OSG network (SiCOH) of composition Si27C18O45H54 with 1.5 silicon atoms per CH3 group, one triplet O2 molecule, at the limiting aperture of a single model cell, centered 1.75 Å from the closest atom of the undeformed glass, with a nearest contact of 2.57 Å from diffusant O to network H by rev-vdW-DF2 on r2SCAN+rVV10 geometries (remark: not checked against measurements; the glass is a bond-switching model; the search can miss sites where the gas takes an electron or reacts; what the saddle joins is unconfirmed; the top is approximate, as no saddle converged) → permeation energy barrier ΔE_perm (top of the easiest pathway through the glass, with the free gas as zero) -0.03 eV, overall diffusion barrier along the optimal minimum-energy path (MEP) through the glass, referenced to the lowest-energy site 0.22 eV
SiO2 glass, one N2 molecule, bottleneck of one cell, ring = 9 Si + 9 O, d(bottleneck center–nearest atom) = 2.23 Å in the unperturbed host, guest–host d_min = 2.60 Å for N···O by rev-vdW-DF2 on r2SCAN+rVV10 geometries (remark: not checked against measurements; a learned potential made the glass) → permeation energy barrier ΔE_perm (top of the easiest pathway through the glass, with the free gas as zero) 1.03 eV, overall diffusion barrier along the optimal minimum-energy path (MEP) through the glass, referenced to the lowest-energy site 1.34 eV